First-principles data

Q: What does DFT (PBEsol) give for CuPt-ordered Ga2PAs in R3m?
A: The lattice constant a is 3.923 Å, the lattice constant c is 19.23 Å, the density is 4.767 g/cm³ and the mean distance to the nearest neighbour is 2.380 Å.